Simulation summary

PET-OMat-S (machine-learned potential) predicts that Co$_2$In in P6$_3$/mmc has a bulk modulus K of 132 GPa.

DFT (LDA) predicts that KCu$_3$S$_2$ in R$\bar{3}$m has an electronic DOS in a window of about ±0.2 eV centered on the Fermi energy of 0.172 states/eV per atom.

DFT-PBEsol gives ordered Mg$_{0.2}$Zn$_{0.8}$Se$_{0.8}$Te$_{0.2}$ in Imm2 (-3.6% (001) biaxial strain, out-of-plane dimension fixed) (remark: doubtful) an orientationally averaged effective hole mass (harmonic average) of 0.291 mₑ.

vdW-DF-cx predicts that TeAsI in C2 (remark: doubtful: it includes the strain energy of another functional's geometry) has a total-energy difference E − E(ordered P21/m) of 82.98 meV atom⁻¹.

OFR2 gives ordered In$_{0.5}$Al$_{0.5}$S in C2/m an electronic DOS in a window of about ±0.2 eV centered on the Fermi energy of 0.048 states/eV per atom.

r2SCAN+D3(BJ) gives C$_7$Br$_5$N in Pc (remark: doubtful) an electron effective mass of 1.76 mₑ.

MACE-MPA-0 (machine-learned potential) predicts that Cu$_2$SiS$_4$ in I$\bar{4}$2m (remark: doubtful: it relaxed to a cell whose proportions differ from the given one's by over 8%) has a formation energy from the elements of -0.34 eV per atom.

DFT-r2SCAN predicts that PdNi$_3$B$_2$ in Fmm2 (+2% [100] uniaxial strain) has a longest Ni–X distance (X = first-shell neighbor) of 2.206 Å and an avg. transverse strain ε$_T$ of -0.551 %.

OFR2 predicts that Cu$_2$CdSiS$_2$Se$_2$ in Fmm2 has an orientationally averaged effective hole mass (harmonic average) of 0.431 mₑ.

MACE-MPA-0 (machine-learned potential) predicts that ordered Mg$_{0.2}$Hg$_{0.8}$S$_{0.6}$Se$_{0.4}$ in R3m has a shear modulus (VRH average) of 14.14 GPa, a Young's modulus E in the Hill approximation of 38.42 GPa, an elastic stiffness constant C$_{11}$ of 68.95 GPa, an elastic stiffness constant C$_{12}$ of 34.88 GPa, an elastic stiffness constant C$_{13}$ of 30.49 GPa and an elastic stiffness constant C$_{33}$ of 78.25 GPa.

PET-OMat-S (machine-learned potential) gives PdZnIn$_4$ in P4/mmm a minimum optical phonon frequency ω$_{min}$ at the Γ point (imaginary modes negative) of 64.47 cm-1.

rVV10 gives BiInS$_3$ in R3m an orientationally averaged effective hole mass (harmonic average) of 0.647 mₑ, a shear modulus (VRH average) of 13.10 GPa, a Young's modulus E in the Hill approximation of 35.36 GPa, an elastic stiffness constant C$_{11}$ of 78.02 GPa and an elastic stiffness constant C$_{12}$ of 49.74 GPa.

r2SCAN+D3(BJ) gives C$_4$H$_5$F$_2$NO$_2$ in P2$_1$/c (pressure: 3 GPa) a longest C–X distance (X = first-shell neighbor) of 1.501 Å and a relative volume change of -11.73 %.

AM05 predicts that gamma-Cu$_3$Sn in Fm$\bar{3}$m has an electronic DOS in a window of about ±0.2 eV centered on the Fermi energy of 0.210 states/eV per atom and an average Fermi velocity of 12.44 10⁵ m/s.

HSE12 predicts that ordered TiSnS$_{2.5}$Se$_{1.5}$ in P3m1 (pressure: 2 GPa) has a calculated energy gap of 0.91 eV.

DFT-PBEsol predicts that ordered PbHf$_{0.6}$Ti$_{0.4}$O$_3$ in R3m (pressure: 5 GPa) has an atomic volume of 13.0 A^3/atom.

DFT-r2SCAN gives ScGaN2 in R-3m a crystal density of 5.676 g/cm³, an average nearest-neighbor distance ⟨d$_{NN}$⟩ of 2.171 Å, an a of 3.118 Å, a lattice parameter c of 14.87 Å and a mean bond length between the Ga site and its 6 nearest neighbours of 2.155 Å.

DFT-r2SCAN predicts that Ga2AlB2As5 in R3m has an a of 3.769 Å, a lattice parameter c of 93.24 Å, a crystal density of 4.888 g/cm³ and an average nearest-neighbor distance ⟨d$_{NN}$⟩ of 2.239 Å.

DFT-PBEsol gives Au$_5$Al$_3$ in P4/mmm an electronic DOS in a window of about ±0.2 eV centered on the Fermi energy of 0.229 states/eV per atom.

DFT (LDA) gives Co2S in Cmcm an electronic DOS in a window of about ±0.2 eV centered on the Fermi energy of 1.022 states/eV per atom.

PET-OMat-S (machine-learned potential) gives VCu$_5$ in Cmmm a formation energy from the elements of 0.14 eV per atom.

DFT-r2SCAN gives La$_2$PtAuGa$_4$Al$_8$ in I4/mmm (remark: doubtful) an elastic stiffness constant C$_{12}$ of 65.44 GPa.

DFT-PBEsol predicts that Cu$_4$NiSn in C2 has an electronic DOS in a window of about ±0.2 eV centered on the Fermi energy of 0.397 states/eV per atom.

r2SCAN+rVV10 predicts that C$_4$H$_3$RuO$_4$P in Cc (remark: doubtful) has an orientationally averaged effective hole mass (harmonic average) of 6.527 mₑ.